Calculated properties

| compound | symmetry | system | experiment | method | remark | result |
|---|---|---|---|---|---|---|
| LiSb3O8 | #14 | substitutional Mg impurity at the Li site (Mg_Li), 1-in-4 replacement | - | LDA | doubtful: it includes the strain energy of another functional's geometry | substitution energy -2.15 eV |
| Mg-Pt-Zn-In compound Mg4Pt4Zn3In | #215 | - | - | PBEsol+SOC | doubtful | density of states within about 0.4 eV of the Fermi level 0.369 states/eV per atom |
| Mg-Sc-Zr compound MgScZr2 | #99 | (110) surface, slab thickness = 6.7 Å | - | PBEsol | - | work function 3.53 eV |
| Mg2Pt | I4/mcm | (101) surface, 6.3 Å film | - | PBEsol | doubtful | density of states within about 0.2 eV of the Fermi level 0.416 states/eV per atom |
| Sn3Ge2SiN8 | #8 | neutral N vacancy (V_N) (site 6 of 6), 28 atoms per supercell, pure elements as reference | - | r2SCAN+D3(BJ) | - | defect formation energy 1.95 eV |
| Ca2Cu3O5 | Cmmm | - | - | PBEsol | without LO-TO splitting | top optical phonon 606 cm-1 |
| sodium thorium arsenide (Na2ThAs2) | #164 | neutral Th vacancy (V_Th), 45 atoms per supercell, pure elements as reference | - | SevenNet-l3i5 (machine-learned potential) | - | defect formation energy 5.38 eV |
| MgPbSSe | #12 | - | - | r2SCAN | - | volume 23.4 Å³/atom |
| MgAlGaHfO6 | R3 | - | - | PBEsol | - | mean electron mass 0.40 m_e |
| Mg3ZrIr4 | P4/mmm | Ru substituting for Ir, 1 in 16 | - | PET-OMat-S (machine-learned potential) | - | substitution energy 1.03 eV |
| barium iron bismuth oxide (Ba2FeBiO6) | #225 | (110) surface, slab thickness = 11.7 Å | - | r2SCAN+rVV10 | not the ground state; doubtful: it includes the strain energy of another functional's geometry | surface energy 1.02 J/m2 |
| Sc6Ag5Bi | Immm | neutral Ag vacancy (site 1 of 3), 24-atom cell | - | r2SCAN+SOC | - | density of states within about 0.4 eV of the Fermi level 0.917 states/eV per atom |
| LaZnAsN(11-20) surface | #186 | slab thickness = 8.0 Å | - | HSE06 | - | theoretical band gap 0.00 eV |
| Mn-Rh-Cu compound Mn2Rh9Cu | #123 | neutral antisite Cu on the Mn sublattice (Cu_Mn), supercell size: 48 atoms | - | PBEsol | - | density of states within about 0.4 eV of the Fermi level 1.254 states/eV per atom; spin polarisation near the Fermi level 24.32 %; net spin moment of the cell 13.1 μB; largest spin moment on one atom 2.526 μB |
| La-Hg compound LaHg2 | - | thin (11-20)-oriented layer, thickness ~8 Å, Ga replacing the outermost Hg atoms | - | PBEsol | - | density of states within about 0.2 eV of the Fermi level 0.855 states/eV per atom |
| cubic Laves phase EuPt2 | - | - | - | WC | - | theoretical band gap 0.00 eV |
| La-Au-Al compound LaAu3Al3 | #59 | - | - | PBEsol | without LO-TO splitting | top optical phonon 348 cm-1 |
| Pt-Pd-Ag compound PtPd5Ag4 | #123 | - | - | r2SCAN | - | lattice constant a 2.792 Å; lattice constant c 20.25 Å |
| Nb-Ni compound NbNi8 | - | thin (100)-oriented layer, approx. thickness: 11 Å, orientation: {110} (parent cubic basis), substitution: Pd for outermost Ni | - | HSE06 | - | density of states within about 0.2 eV of the Fermi level 0.275 states/eV per atom; spin polarisation near the Fermi level -25.82 %; largest spin moment on one atom 0.827 μB |
| silver thallium aluminum sulfide (Ag2TlAlS4) | #82 | substitutional In impurity at the Al site (In_Al), 1-in-4 replacement | - | r2SCAN | - | lattice constant a 5.849 Å; lattice constant c 11.11 Å; mean distance from the doped site to its 4 nearest neighbours 2.468 Å; change in volume per atom 1.832 % |
| manganese hafnium fluoride (MnHfF6) | #148 | (10-10) surface, slab thickness = 8.3 Å | - | PBEsol | - | net moment 0.62 μB/atom |
| scandium bismuth sulfide (ScBiS2) | #15 | (010) surface, slab thickness = 3.6 Å | - | PBEsol | - | surface energy 0.59 J/m2 |
| barium zirconium oxide (BaZrO3) | #74 | - | BaZrO3 (Pm-3m): formation enthalpy -1779.5 kJ/mol (298 K) | PBEsol | - | energy of formation -3.43 eV/atom |
| Heusler Co2FeSi | - | substitutional Pt impurity at the Fe site (Pt_Fe), doped with 25% platinum | - | HSE06 | - | density of states within about 0.4 eV of the Fermi level 0.132 states/eV per atom; spin polarisation near the Fermi level 81.74 %; net spin moment of the cell 22 μB; largest spin moment on one atom 3.334 μB |
| W-Mn-Ru compound WMnRu2 | #225 | substitutional Hf impurity at the W site (Hf_W), 1-in-8 replacement | - | PBEsol | - | substitution energy -1.45 eV |
| InGa3As2Sb2 | P-4m2 | - | - | PBEsol | - | volume 27.0 Å³/atom |
| La2Bi2O4I3Br | #107 | - | - | vdW-DF-C09 | doubtful: it includes the strain energy of another functional's geometry | energy of formation -2.26 eV/atom |
| Zr3S2Se4 | #12 | - | - | sX-LDA | doubtful | mean electron mass 0.51 m_e |
| In5AlP5As | Pm | neutral Al-on-In antisite (site 5 of 5), 24-atom cell | - | r2SCAN | - | mean outward shift of the defect site's first shell of neighbours -0.130 Å; largest shift of a host atom 0.149 Å |
| Ni-Au-Cu-Sn compound Ni3Au2CuSn6 | #162 | (11-20) surface, slab thickness = 10.6 Å | - | r2SCAN | - | work function 4.48 eV |
| Cd2Zn5S6Se | #160 | neutral antisite Se on the Zn sublattice (Se_Zn) (site 1 of 5), 42 atoms per supercell, pure elements as reference | - | SG4 | - | defect formation energy 3.19 eV |
| W-Pt compound WPt4 | #87 | (110) surface, slab thickness = 13.2 Å | - | r2SCAN | - | work function 5.03 eV |